{"compound": "Ti2WCo3Al2Ge", "space_group": "Pm", "method": "LDA", "remark": "doubtful: it includes the strain energy of another functional's geometry", "mixing enthalpy with respect to Amm2 Ti₂WCo₃Ge₃ and Amm2 Ti₂WCo₃Al₃ [meV/atom]": -12.92}